First-principles data

a-Al2O3 (7.2 OH/nm²), Cl atom (in CH3Cl2Si; bonded to Si; one of 2 alike) of reacted SiMeCl3 (split into CH3Cl2Si (on O) and Cl (with no bond to the surface)), coverage 0.90 per nm² by HSE06 ΔSCF on r2SCAN+rVV10 geometries (remark: its lab check passed, but had no case like this; one small patch, and a learned potential made the glass; the surface is metastable, as it has a lower form; other products may be lower) => binding energy Eb of the chlorine 2p3/2 level with respect to the vacuum level of the surface without adsorbates (calibrated to one measured line) 205.05 eV
a-HfO2 between two TiN(001) contacts (5.2 extra O/nm²), added Cl atom (bonded to 1 Ti at 2.43 Å and 1 Hf at 2.64 Å with an angle of 119°; 2.3 Å into the amorphous HfO2 from the electrode's outer plane) at interstitial Cl (2.3 Å into the amorphous HfO2 from the electrode's outer plane) in a stack by LAK ΔSCF on r2SCAN geometries (remark: atoms' shifts narrowly missed their lab check; one small model of the interface; the stack has a lower, rebuilt form; includes a wider rearrangement of the stack; the oxide's binding energies are probably too high) => Fermi-level-referenced Cl 2p3/2 binding energy (calibrated with one measured line) 198.37 eV
silanol-terminated α-quartz SiO2(0001) slab (geminal SiOH: 9.7 nm⁻²), Cl atom (bonded to B; one of 3 alike) of intact adsorbed BCl3, coverage 0.70 per nm² by PBEsol ΔSCF on r2SCAN+rVV10 geometries (remark: its lab check passed, but had no case like this) => binding energy Eb of the chlorine 2p3/2 level with respect to the vacuum level of the surface without adsorbates (calibrated to one measured line) 204.85 eV
surface-hydroxylated m-HfO2(-111) (2.3 OH_t and 2.3 OH_br per nm²), Cl atom (bonded to Hf of the surface; accepting an H bond from O) of reacted SiMe3Cl (split into C3H9Si (on O) and Cl (on Hf)), coverage 0.76 per nm² by r2SCAN ΔSCF on r2SCAN+rVV10 geometries (remark: its lab check passed, but had no case like this; other products may be lower) => binding energy Eb of the chlorine 2p3/2 level with respect to the vacuum level of the surface without adsorbates (calibrated to one measured line) 203.21 eV
hydrogen-passivated Si(100)-2×1 surface with a single H on every dimer atom, Cl atom (in Cl2P; bonded to P; one of 2 alike) of reacted PCl3 (split into Cl2P (on Si) and Cl (on Si)), coverage 0.85 per nm² by HSE06 ΔSCF on r2SCAN+rVV10 geometries (remark: its lab check passed, but had no case like this; other products may be lower) => binding energy Eb of the chlorine 2p3/2 level with respect to the vacuum level of the surface without adsorbates (calibrated to one measured line) 204.14 eV
pristine am-InGaZnO4 surface, Cl atom (bonded to Zn, and to Zn of the surface) of intact adsorbed ZnCl2, coverage 0.86 per nm² by HSE06 ΔSCF on r2SCAN+rVV10 geometries (remark: its lab check passed, but had no case like this; one small patch, and a learned potential made the glass) => binding energy Eb of the chlorine 2p3/2 level with respect to the vacuum level of the surface without adsorbates (calibrated to one measured line) 205.15 eV
adsorbate-free Ru(0001), Cl atom (in C10H10ClHf; bonded to Hf, and to Ru of the surface) of reacted HfCp2Cl2 (split into C10H10ClHf (on Ru) and Cl (on Ru)), coverage 0.99 per nm² by RPBE ΔSCF on r2SCAN+rVV10 geometries (remark: its lab check passed, but had no case like this; other products may be lower) => Cl 2p3/2 XPS peak position on a Fermi-referenced binding-energy scale calibrated with one measured line 199.00 eV
AlN(10-10), with one NH2 on each top Al and one H on each top N, Cl atom (in ClH2Si; bonded to Si; accepting 3 H bonds from N) of the adsorbed product of the step N-H* + SiH2Cl2 → N-SiH2Cl* + HCl, coverage 1.08 per nm² by HSE06 ΔSCF on r2SCAN+rVV10 geometries (remark: its lab check passed, but had no case like this; the product may have lower forms) => binding energy Eb of the chlorine 2p3/2 level with respect to the vacuum level of the surface without adsorbates (calibrated to one measured line) 201.65 eV